Task: estimate the GGA-PBE result for LiHgP in #216 (biaxially strained by +3% in the (111) plane).
Answer: energy relative to the unstrained cell 11.11 meV/atom and mean in-plane stress, positive in tension 2.911 GPa